DFT results

cubic Pd2TiIn [No. 225] by DFT-r2SCAN -> formation energy -0.62 eV/atom
tetragonal Th2Se3 [No. 115] by DFT-r2SCAN -> formation energy -1.91 eV/atom; vs measured: Th2Se3 (Pnma): formation enthalpy = -936 kJ/mol (298 K, static bomb calorimetry)
tetragonal Ba3Ru2P4 [No. 92] by DFT-r2SCAN -> formation energy -0.88 eV/atom
trigonal Ba2FeCrO5 [No. 164] by r²SCAN+U -> formation energy -2.50 eV/atom
trigonal MgAlSb [No. 143] by r²SCAN+rVV10 -> formation energy -0.21 eV/atom
cubic NiSn2 [No. 225] by DFT-r2SCAN -> formation energy -0.13 eV/atom
tetragonal XeBr2 [No. 83] by r²SCAN+rVV10 -> formation energy -0.03 eV/atom
RuSi2O7 [P2] by r²SCAN+rVV10 -> formation energy -2.13 eV/atom
Sb2B3N3Te3 [P321] by r²SCAN+rVV10 -> formation energy -0.81 eV/atom
tetragonal Ni2ZrS4 [No. 88] by r²SCAN+rVV10 -> formation energy -1.02 eV/atom
Ni2VO4 [Cmmm] by r²SCAN+U -> formation energy -1.68 eV/atom
HfRu5Cu2 [I4/mmm] by DFT-r2SCAN -> formation energy 0.08 eV/atom
Cu3ZrO4 [P-1] by DFT-r2SCAN -> formation energy -1.62 eV/atom
VO2 [Cmcm] by r²SCAN+U -> formation energy -2.44 eV/atom; vs measured: V2O4 (P21/c): formation enthalpy = -342 kcal/mol (298 K)
triclinic B2TeS2 [No. 1] by r²SCAN+rVV10 -> formation energy -0.37 eV/atom
cubic CdCoCr4S8 [No. 216] by DFT-r2SCAN -> formation energy -0.97 eV/atom
monoclinic Cs2ErGaBr6 [No. 14] by DFT-r2SCAN -> formation energy -1.83 eV/atom
monoclinic CaRuSb2Te6 [No. 10] by DFT-r2SCAN -> formation energy -0.51 eV/atom
rhombohedral HfTi7MnB18 [No. 160] by DFT-r2SCAN -> formation energy -0.99 eV/atom
orthorhombic BiMoO4 [No. 52] by r²SCAN+rVV10 -> formation energy -1.83 eV/atom
tetragonal NiBe3O [No. 115] by DFT-PBEsol -> formation energy -1.29 eV/atom
tetragonal SiS2 [No. 137] by vdW-DF-cx -> formation energy -0.63 eV/atom; vs measured: SiS2 (Ibam): formation enthalpy = -250.6 kJ/mol, or -0.8658 eV/atom (298 K)
ThSi2-type YSi2 by DFT-r2SCAN -> formation energy -0.57 eV/atom
rhombohedral Ni3CuAl3Si5 [No. 160] by DFT-r2SCAN -> formation energy -0.40 eV/atom